Calculated properties

At the r²SCAN+rVV10 level, Mg4Sc3Sb2N9 (space group C2/m) shows a heat of formation of -1.11 eV per atom.
At the DFT (r2SCAN) level, La2Rh (space group Pnma) shows a mean atomic volume of 28.4 Å³ per atom.
At the DFT (r2SCAN) level, an interstitial He atom (Heᵢ) in MgZr₈Al₂Pb₃SnN₄ (space group Pm) shows an E_b of one added He atom of -0.56 eV, a ΔV_rel(He_i) of 6.0 Å³ and a change in the cell's net magnetic moment due to a single helium interstitial of 0.00 Bohr magnetons.
According to r²SCAN+U, Ni₁₅VSi₈O₃₂ (space group Cm) has a maximum local magnetic moment of 1.71 Bohr magnetons, a magnetisation μ_0M of 0.00 T and an energetic preference for ferromagnetism over the lowest-lying alternative ordering of -16 meV per magnetic atom.
According to hybrid DFT (HSE06), K3LiSi4 (space group P213) has a calculated minimum direct energy gap of 2.28 eV.
At the DFT (r2SCAN) level, Ba₅Hf₄TaN₁₀ (space group P4/n) shows a ρ of 8.08 g cm⁻³, an energy above the convex hull of competing phases of 32 meV/atom, a cohesive energy (E_coh) of 6.08 eV per atom and an electronic density of states at the Fermi level N(E_F) of 0.19 per eV per atom.
At the r²SCAN+rVV10 level, the Ag₃NbS₄ (100) surface (space group P4̄3m) shows an ionization energy of 4.67 eV.
At the RPBE level, the Sc₃ZrP₄ (010) surface (space group Cmmm) shows a RPBE molecular adsorption energy of H₂O of -0.44 eV.
According to hybrid DFT (HSE06), SrFeO₄ (strontium ferrate(VI)) (space group P2₁/c) has a calculated minimum direct energy gap of 3.12 eV.
At the r²SCAN+rVV10 level, YBi₁₄MoAs₈S₁₂ (space group Cm) (remark: the magnetic order is undecided) shows a maximum local magnetic moment of 1.95 Bohr magnetons, a magnetisation μ_0M of 0.04 T and an energetic preference for ferromagnetism over the lowest-lying alternative ordering of 0.0 meV per magnetic atom.
At the rev-vdW-DF2 level, the BiSn₅Se₆ (100) surface (space group P2₁/m) shows a surface energy of 0.25 J/m^2.
According to DFT (r2SCAN), a neutral O vacancy (V_O) in BiSc(BO₃)₂ (space group R3̄) has a change in total supercell magnetisation on introducing a vacancy of 0.00 Bohr magnetons.